Simulation summary

Formula  Symmetry  Functional  Result
C18H26MgN8O10S2  P-1  r2SCAN+SOC  valence spin splitting 0.00 meV; valence spin splitting coefficient α 0.00 eV Å; conduction spin splitting 0.00 meV; conduction spin splitting coefficient α 0.00 eV Å
B6H10 (nido-hexaborane)  Cmc21  r2SCAN+SOC  valence spin splitting 0.00 meV; conduction spin splitting 0.00 meV
C7H7NO5  P21/c  r2SCAN+SOC  valence spin splitting 0.00 meV; valence spin splitting coefficient α 0.00 eV Å; conduction spin splitting 0.00 meV; conduction spin splitting coefficient α 0.00 eV Å
Ca3Al2N4  C2/m  r2SCAN+SOC  valence spin splitting 0.00 meV; valence spin splitting coefficient α 0.00 eV Å; conduction spin splitting 0.00 meV; conduction spin splitting coefficient α 0.00 eV Å
C18H16N4Pt  C2/c  r2SCAN+SOC  valence spin splitting 0.00 meV; valence spin splitting coefficient α 0.00 eV Å; conduction spin splitting 0.00 meV; conduction spin splitting coefficient α 0.00 eV Å
Ra3HgTa2O9  P-3m1  r2SCAN+SOC  valence spin splitting 0.00 meV; valence spin splitting coefficient α 0.00 eV Å; conduction spin splitting 0.00 meV; conduction spin splitting coefficient α 0.00 eV Å
tetragonal lead tungsten oxide  -  r2SCAN+SOC  valence spin splitting 0.00 meV; valence spin splitting coefficient α 0.00 eV Å; conduction spin splitting 0.00 meV; conduction spin splitting coefficient α 0.00 eV Å
MgInF5  C2/c  r2SCAN+SOC  valence spin splitting 0.00 meV; valence spin splitting coefficient α 0.00 eV Å; conduction spin splitting 0.00 meV; conduction spin splitting coefficient α 0.00 eV Å
AlH4  P-31m  r2SCAN+SOC  valence spin splitting 0.00 meV; valence spin splitting coefficient α 0.00 eV Å; conduction spin splitting 0.00 meV; conduction spin splitting coefficient α 0.00 eV Å
Ba4ZrN4  P-1  r2SCAN+SOC  valence spin splitting 0.00 meV; valence spin splitting coefficient α 0.00 eV Å; conduction spin splitting 0.00 meV; conduction spin splitting coefficient α 0.00 eV Å
Cs5TlBr6  C2/m  r2SCAN+SOC  valence spin splitting 0.00 meV; valence spin splitting coefficient α 0.00 eV Å; conduction spin splitting 0.00 meV; conduction spin splitting coefficient α 0.00 eV Å
K6H2ClF3  C2/m  r2SCAN+SOC  valence spin splitting 0.00 meV; valence spin splitting coefficient α 0.00 eV Å; conduction spin splitting 0.00 meV; conduction spin splitting coefficient α 0.00 eV Å
F  Cmce  r2SCAN+SOC  valence spin splitting 0.00 meV; valence spin splitting coefficient α 0.00 eV Å; conduction spin splitting 0.00 meV; conduction spin splitting coefficient α 0.00 eV Å
NaGaHfCl6  P-31c  r2SCAN+SOC  valence spin splitting 0.00 meV; valence spin splitting coefficient α 0.00 eV Å; conduction spin splitting 0.00 meV; conduction spin splitting coefficient α 0.00 eV Å
rocksalt silver monochloride  -  r2SCAN+SOC  valence spin splitting 0.00 meV; valence spin splitting coefficient α 0.00 eV Å; conduction spin splitting 0.00 meV; conduction spin splitting coefficient α 0.00 eV Å
Na5IO4Cl2  Amm2  r2SCAN+SOC  valence spin splitting 0.00 meV; conduction spin splitting 52 meV; conduction spin splitting coefficient α 0.24 eV Å
M'-type lutetium orthotantalate  -  r2SCAN+SOC  valence spin splitting 0.00 meV; valence spin splitting coefficient α 0.00 eV Å; conduction spin splitting 0.00 meV; conduction spin splitting coefficient α 0.00 eV Å
Rb3Mg2Br7  Cmmm  r2SCAN+SOC  valence spin splitting 0.00 meV; valence spin splitting coefficient α 0.00 eV Å; conduction spin splitting 0.00 meV; conduction spin splitting coefficient α 0.00 eV Å
LuSb2O4Cl  P4/mmm  r2SCAN+SOC  valence spin splitting 0.00 meV; valence spin splitting coefficient α 0.00 eV Å; conduction spin splitting 0.00 meV; conduction spin splitting coefficient α 0.00 eV Å
Sr2Pa2O5Se2  I4/mmm  r2SCAN+SOC  valence spin splitting 0.00 meV; valence spin splitting coefficient α 0.00 eV Å; conduction spin splitting 0.00 meV; conduction spin splitting coefficient α 0.00 eV Å
Tl2Pb(TeO3)2  R-3m  r2SCAN+SOC  valence spin splitting 0.00 meV; valence spin splitting coefficient α 0.00 eV Å; conduction spin splitting 0.00 meV; conduction spin splitting coefficient α 0.00 eV Å
YScSi4CN6  P63mc  r2SCAN+SOC  valence spin splitting 0.00 meV; conduction spin splitting 19 meV
RbAl(NH2)4  P4/n  r2SCAN+SOC  valence spin splitting 0.00 meV; valence spin splitting coefficient α 0.00 eV Å; conduction spin splitting 0.00 meV; conduction spin splitting coefficient α 0.00 eV Å
C14H12CdN8S2  C2/c  r2SCAN+SOC  valence spin splitting 0.00 meV; valence spin splitting coefficient α 0.00 eV Å; conduction spin splitting 0.00 meV; conduction spin splitting coefficient α 0.00 eV Å
Co4SnSe8  F-43m  r2SCAN+SOC  valence spin splitting 0.00 meV; conduction spin splitting 0.00 meV; conduction spin splitting coefficient α 0.12 eV Å
HgPoCl  C2/m  r2SCAN+SOC  valence spin splitting 0.00 meV; valence spin splitting coefficient α 0.00 eV Å; conduction spin splitting 0.00 meV; conduction spin splitting coefficient α 0.00 eV Å
BaBiO(AsO4)  P-1  r2SCAN+SOC  valence spin splitting 0.00 meV; valence spin splitting coefficient α 0.00 eV Å; conduction spin splitting 0.00 meV; conduction spin splitting coefficient α 0.00 eV Å
Ba3(Te2O5)(TeO3)Br2  Pnma  r2SCAN+SOC  valence spin splitting 0.00 meV; valence spin splitting coefficient α 0.00 eV Å; conduction spin splitting 0.00 meV; conduction spin splitting coefficient α 0.00 eV Å
LiSr2(CN2)Br3  Fd-3m  r2SCAN+SOC  valence spin splitting 0.00 meV; valence spin splitting coefficient α 0.00 eV Å; conduction spin splitting 0.00 meV; conduction spin splitting coefficient α 0.00 eV Å
C9H18AgClN6S3  R3c  r2SCAN+SOC  valence spin splitting 0.00 meV; conduction spin splitting 0.00 meV
NaGeAs3  P21/m  r2SCAN+SOC  valence spin splitting 0.00 meV; valence spin splitting coefficient α 0.00 eV Å; conduction spin splitting 0.00 meV; conduction spin splitting coefficient α 0.00 eV Å
cubic perovskite barium zirconium trisulfide  -  r2SCAN+SOC  valence spin splitting 0.00 meV; valence spin splitting coefficient α 0.00 eV Å; conduction split off energy 0.062 eV; conduction spin splitting 0.00 meV; conduction spin splitting coefficient α 0.00 eV Å